{"compound": "AcNbO4", "space_group": "P2/c, monoclinic", "method": "r²SCAN", "modulus of rigidity (G) [GPa]": 47, "Young's modulus (Y) [GPa]": 125}
{"compound": "double perovskite LiBa2ReO6", "space_group": "Fm-3m", "method": "r²SCAN", "modulus of rigidity (G) [GPa]": 49, "Young's modulus (Y) [GPa]": 125}
{"compound": "FeLu4O10Sb", "space_group": "Pm, monoclinic", "method": "r2SCAN+U", "modulus of rigidity (G) [GPa]": 87, "Young's modulus (Y) [GPa]": 222}
{"compound": "Ti6CN3", "space_group": "P21/m", "method": "r²SCAN", "modulus of rigidity (G) [GPa]": 121, "Young's modulus (Y) [GPa]": 306}
{"compound": "Mg3O5V2", "space_group": "P21/m, monoclinic", "method": "r2SCAN+U", "modulus of rigidity (G) [GPa]": 120, "Young's modulus (Y) [GPa]": 293}
{"compound": "Al3Cu6GeNi2S12", "space_group": "I-4, tetragonal", "method": "r²SCAN", "modulus of rigidity (G) [GPa]": 31, "Young's modulus (Y) [GPa]": 84}
{"compound": "Mn3NbZnZr", "space_group": "P-3m1, trigonal", "method": "r²SCAN", "modulus of rigidity (G) [GPa]": 79, "Young's modulus (Y) [GPa]": 188}
{"compound": "Ca3Ru4Ge4", "space_group": "I-43m", "method": "r²SCAN", "modulus of rigidity (G) [GPa]": 47, "Young's modulus (Y) [GPa]": 123}